Simulation summary

OFR2 predicts that Rb2MgZn2Se4 [No. 12] has a theoretical Eg (direct) of 2.161 eV. HSE06+D3(BJ) gives an atomically thin sheet of Nb3TeI7 [No. 156] (1 layer) a theoretical Eg (direct) of 1.377 eV. HSE03 predicts that ScIn3AlN5 [No. 44] has a theoretical Eg (direct) of 1.378 eV. sX-LDA predicts that Ba2CaS3 [Immm] has a theoretical Eg (direct) of 2.780 eV.